Simulation summary

r²SCAN+rVV10 gives an O atom (bonded to C, and to 2 Mo of the surface) of intact adsorbed acetylacetone (enol) on Mo(110), with half a layer of O in threefold hollows (2×1) (coverage 0.89 per nm²) (remark: at best metastable, as a reacted form is lower) an O–C bond length of 1.29 angstrom, a minimum O–Mo bond distance to the substrate of 2.24 angstrom, a longest O–Mo(surf) bond length of 2.27 angstrom and a height above the topmost non-hydrogen atom of the adsorbate-free surface of 0.8 angstrom. HSE06 on r²SCAN geometries predicts that an O atom (bonded to 1 In and 2 Ga; 3.57 Å from the defect) at interstitial H (charge -1; as a hydroxyl; nearest metals Zn at 2.4 Å, Ga at 2.5 Å, Ga at 2.5 Å, In at 2.7 Å and Zn at 3.2 Å) in amorphous InGaZnO4 (remark: such values missed their lab check; a learned potential made the glass; metals trap two of the electrons, and in HSE06 such forms are almost never as stable as charge +1; includes a lasting rearrangement of the glass) has a ¹⁷O quadrupolar coupling constant C_Q of 4.26 MHz. HSE06-D3(BJ)//r²SCAN+rVV10 gives the etch step (*O)SiF3 + MeOH(g) → *OH + SiF3(OCH3)(g) (MeOH breaking the last Si-O back bond; once the site has reacted with 1 HF) on geminal-silanol-terminated α-quartz SiO2(0001) (9.7 OH nm⁻²) (cell area 1.44 nm²) a lowest unoccupied eigenvalue of the reacted slab, referenced to the vacuum level, with no gas-phase products present of -1.23 eV. r²SCAN+rVV10 gives the band of the antisymmetric N-H stretch of hydrogen-bonded NH2 bonded to Si (one mode per cell) at the reacting site before the step N-MoF5* + N2H4 → N-MoF4(NHNH2)* + HF (earlier: MoF6 binds at N-H and loses F as HF; one surface proton had also moved) on β-Si3N4(0001) with 6.0 NH2 and 6.0 NH per nm² (1.5 nm² cell) (remark: not checked against measurements) an infrared intensity per cell for polarization perpendicular to the surface of 10 km/mol. a collision-limit estimate on CCSD(T)//PBE0-D3(BJ) predicts that the gas-phase reaction RhCp(CO)(CNMe) → RhCp(CNMe) + CO (CNMe: methyl isocyanide) (remark: not checked against measurements; a ground state's spin is unsure) has a log10(k∞,max/s⁻¹) at 200 °C of -8.5, a log10(k∞,max/s⁻¹) at 300 °C of -3.8 and a log10(k∞,max/s⁻¹) at 400 °C of -0.5. r2SCAN meta-GGA gives vacancy-trapped helium in W (Im-3m) (remark: not checked against measurements) a log₁₀ cv for 50% He trapping at 100 °C (cv in vacancies per host atom) of -64.3, a log₁₀ cv for 50% He trapping at 400 °C (cv in vacancies per host atom) of -35.3 and a log₁₀ cv for 50% He trapping at 800 °C (cv in vacancies per host atom) of -21.8. transition-state theory on PBE0-D3(BJ)//ωB97M-V gives the gas-phase reaction SbBr3 + NH3 → SbBr2(NH2) + HBr (remark: not checked against measurements; the saddle lies below the separated products; the barrier from the reactants' complex may be much higher) a lg(k′/s⁻¹) at 200 °C and 100 Pa coreactant partial pressure, pseudo-first-order of -2.6, a lg(k′/s⁻¹) at 300 °C and 100 Pa coreactant partial pressure, pseudo-first-order of -1.6 and a lg(k′/s⁻¹) at 400 °C and 100 Pa coreactant partial pressure, pseudo-first-order of -0.9. r²SCAN-D4/SMD//B3LYP-D4 gives the aqueous cleavage of the Ge-Ge bond of Ge(GeH3)(OH)2-GeH3 (a cluster model of germanium) by HF with H3O⁺ (with 3 extra water molecules treated explicitly, 1 mol L⁻¹ preassembled etchant, via an associative pathway) (remark: this method missed its lab check; in ωB97M-V/SMD it lies below a neighboring minimum, so is no barrier from that side) a free energy at 25 °C of the third activated complex (2 hydrogen transfers) with the separated reactants taken as zero of 119.1 kJ/mol. PBEsol + Boltzmann transport with a constant relaxation time predicts that CuSe2 (Pa-3) (r2SCAN structure) (remark: the same calculation in r2SCAN missed its lab check on Hall coefficients for a constant mean free path) has a weak-field ordinary Hall coefficient at 295 K of 3.21 ×10⁻¹⁰ m³/C. HSE06 ΔSCF on r²SCAN geometries predicts that an In atom (with a share of the trapped electrons; neighbours O at 2.17, 2.25, 2.26, 2.28 and 2.42 Å; nearest metal In at 3.11 Å; 3.41 Å from the defect) at interstitial H (charge -1; as a hydroxyl; nearest metals In at 2.5 Å, In at 2.5 Å, In at 2.8 Å, In at 3.0 Å and In at 3.1 Å) in amorphous In-Ga oxide (In:Ga = 3:1) (remark: not checked against measurements; a learned potential made the glass; it may ionize in a larger cell; metals trap two of the electrons, and in HSE06 such forms are almost never as stable as charge +1; includes a lasting rearrangement of the glass; without the cell's charged background, about 0.2 eV higher per unit of positive charge) has an In 3d core-level binding energy shift relative to the In average in the defect-free film of -0.33 eV. r²SCAN+rVV10 gives the reaction RuCpEt(CO)2 → Ru(C5H5)Et(CO)* + CO* (RuCpEt(CO)2 = dicarbonyl(cyclopentadienyl)(ethyl)ruthenium) on pristine C54-TiSi2(001) (surface cell area 1.57 nm²) (remark: other bonds change too; the slab has a lower form) a Ru–C separation at the saddle point for the bond that breaks of 2.82 angstrom and a lower limit on the imaginary-mode wavenumber at the TS of 107 cm-1. harmonic transition-state theory on r²SCAN+rVV10//rev-vdW-DF2 gives the surface reaction CH3C(CH2)CH2_ads → CH3C(CH)CH2_ads + H_ads on NiAl(110), Al/Ni termination (remark: the same calculation in rev-vdW-DF2 missed its lab check on barriers) a log10 k_fwd (s⁻¹) at 200 °C of 7.3, a log10 k_fwd (s⁻¹) at 300 °C of 8.1, a log10 k_fwd (s⁻¹) at 400 °C of 8.8 and a log₁₀(k_−1/s⁻¹), reverse step, per site with θ = 1 for each reacting adsorbate, T = 300 °C of 6.0. PBEsol ΔSCF on r²SCAN+rVV10 geometries predicts that a surface Hf atom (bonded to 6 O, and to N of the adsorbate; 3.2 Å below the adsorbate-free surface's top heavy atom) beside intact adsorbed imidazole on am-HfO2 with a surface OH concentration of 6.7 per nm² (adsorbed at a surface density of 0.84 × 10¹⁴ per cm²) (remark: its lab check passed, but had no case like this; one small patch, and a learned potential made the glass; its calibration, in a metal, may not carry over; less sure for a transition metal in a compound) has a BE(Hf 4f7/2) relative to E_vac of the surface prior to adsorption (single-line experimental calibration) of 20.41 eV. r2SCAN meta-GGA gives an ordered alloy formed by replacing 1 out of every 16 Ge atoms with B in Ge (Fd-3m) (Ge15B (F-43m), uncharged cell, stretched in the [111] direction with all other strains free to relax) a length of the most stretched Ge–B bond at 0% tensile strain of 2.176 angstrom, a length of the most stretched Ge–B bond at 1% tensile strain of 2.192 angstrom, a length of the most stretched Ge–B bond at 2.5% tensile strain of 2.217 angstrom, a length of the most stretched Ge–B bond at 5% tensile strain of 2.265 angstrom, a length of the most stretched Ge–B bond at 7.5% tensile strain of 2.324 angstrom and a length of the most stretched Ge–B bond at 10% tensile strain of 2.398 angstrom. r²SCAN+rVV10//rev-vdW-DF2 gives AlF* on γ-TiAl(110) with Al termination (remark: the same calculation in rev-vdW-DF2 missed its lab check; the slab's lower magnetic state isn't used) an adsorbate binding energy (negative = attractive) of -2.62 eV and a formation energy relative to Al(s), HF(g) and H2(g) of -2.17 eV. ωB97M(2) with measured sublimation enthalpies predicts that the reaction RuCl2(CO)3(g) + O3(g) → Ru(s) + 3 CO2(g) + Cl2(g) (remark: the same calculation in ωB97M-V missed its lab check) has a 298 K reaction enthalpy of -7.28 eV. ωB97M-V//ωB97X-D3(BJ) gives the gas-phase dissociation ZrCl4(PMe3)⁺ → ZrCl4⁺ + PMe3 (remark: not checked against measurements) a dissociation energy (T = 0 K) of 3.86 eV. B2GP-PLYP-D3(BJ)//ωB97X-D3(BJ) gives the gas-phase dissociative electron attachment e⁻ + BH2Me → BHMe⁻ + H (remark: not checked against measurements) a thermochemical threshold Eth(0 K) of 4.48 eV. r²SCAN+rVV10 predicts that the Pt(111) surface carrying 11.2 adsorbed bromine atoms per nm², with no termination before adsorption (0.80 nm² supercell) (remark: a rebuilt layer, which a real surface needn't reach; from a provisional projection; r2SCAN+rVV10's magnetism here may be an artefact) has an initial-state average ICOHP of the back bonds to Pt left unbroken, for surface Pt that gains 1 added Br neighbors of -1.08 eV and a mean ICOHP of the intact Pt–Pt back bonds after modification, for surface Pt bonded to 1 added Br of -1.05 eV. rev-vdW-DF2 gives an ordered monolayer of the phosphonic acid C11H25O4P (R-PO(OH)2 → RPO3H* + H*, R = 11-hydroxyundecyl, H* on a surface anion) on bare (001) surface of the monoclinic polymorph of WO3 (1.84 molecules/nm², 1 per cell) (remark: protons moved, so the layer isn't quite the equation's product) a number of gauche torsions along the tails, Ng of 0 per cell, a ⟨N_bonds⟩ (molecule–surface) of 1 per molecule and a distance from the adsorbed molecule's O to the surface W it is bonded to of 2.13 angstrom. r²SCAN+rVV10 gives polar orthorhombic ZrO2 (space group Pca2_1) with 6.25% of the cations replaced by Gd and 3.12% of the anions replaced by F (zero stress, single Zr30Gd2O62F2 SQS, lowest-energy unconstrained switching path found, 32 f.u. reversed) (remark: 4f levels left out) a volume per cation site (TS) of 34.43 Å3 and a calculated band gap (at the transition state) of 4.59 eV. r2SCAN meta-GGA gives a Ga atom (bonded to 5 O; 3.88 Å from the defect) at an O vacancy holding two H (charge +2; as one H on metal and a hydroxyl; the missing O was bonded to 2 Ga and 2 Zn; nearest metals Ga at 1.8 Å, Zn at 2.2 Å, Ga at 2.3 Å, Zn at 2.5 Å and Ga at 3.2 Å) in amorphous gallium zinc oxide with an atomic Ga:Zn ratio of 5:1 (remark: such values missed their lab check; a learned potential made the glass) a ⁷¹Ga NMR quadrupolar coupling parameter C_Q of 20.3 MHz and an electric-field-gradient (EFG) asymmetry η of 0.24. rev-vdW-DF2//r²SCAN+rVV10 predicts that the reaction Al* + 3 F* + 3 SiI4(g) → Al vacancy + AlI3(g) + 3 SiFI3(g) at a top Al atom (originally bonded to 3 F and 3 O) on fluorinated α-Al2O3(0001), θ(F) = 10.2 nm⁻² (reconstructed surface, 1.37 nm² cell) (remark: r2SCAN+rVV10 missed its lab check on which materials etch; the starting site has a lower form; the surface has many rebuilt forms, and lower ones may exist) has a net reaction energy per atom removed of 3.53 eV. HSE06 hybrid DFT predicts that Si on Hf's site next to a vacancy of O in HfZrO4 (Pc) (an ordered alloy, in its lowest form at each charge) (remark: its two charges lie on unlike sites or axes; not checked against measurements) has a (+2/0) charge transition level above the VBM at -1.5% hydrostatic volume change of 4.247 eV, a (+2/0) charge transition level above the VBM at +1.5% hydrostatic volume change of 4.096 eV, a Fermi level above EV at which the stable charge state changes between +2 and 0, with -2% biaxial strain in the (001) plane of 4.290 eV, a Fermi level above EV at which the stable charge state changes between +2 and 0, with +2% biaxial strain in the (001) plane of 4.113 eV, a defect level E(+2/0) − Ev, uniaxially stressed along [100] to -1% strain of 4.169 eV and a defect level E(+2/0) − Ev, uniaxially stressed along [100] to +1% strain of 4.168 eV.